Calculated properties

ZrTa$_{2}$N$_{4}$ [Cmcm, orthorhombic] by r²SCAN -> formation energy -1.44 eV atom⁻¹
Ti$_{3}$ZnO [Cmcm, orthorhombic] by r²SCAN -> formation energy -1.30 eV atom⁻¹
Bi$_{2}$AlSe$_{4}$Br [C2/m, monoclinic] by r2SCAN+rVV10 -> formation energy -0.68 eV atom⁻¹
ScInS$_{3}$ [Cmc2$_{1}$, orthorhombic] by r2SCAN+rVV10 -> formation energy -1.41 eV atom⁻¹
Ag$_{2}$MgSiS$_{4}$ [I$\bar{4}$2m, tetragonal] by r2SCAN+rVV10 -> formation energy -0.75 eV atom⁻¹
La11Sn10 [I4/mmm] by r²SCAN -> formation energy -0.91 eV atom⁻¹
PdIn4 [P4/nbm] by optB86b-vdW -> formation energy -0.20 eV atom⁻¹
Sc2WC2 [C2/c] by r²SCAN -> formation energy -0.57 eV atom⁻¹